Computed values

formula  case  theory  remark  shortest Ru–Cl distance between the molecule and the surface (Ru in the molecule, Cl in the surface) [Å]  net Bader charge of the adsorbed molecule [e]
HfO2(-111) (monoclinic, chlorinated, terminal Cl 2.3/nm², bridging Cl 6.9/nm²)  RuO4 adsorbed, 1.31 nm² supercell  r2SCAN+rVV10  includes the strain of a crowded layer  3.58  -0.02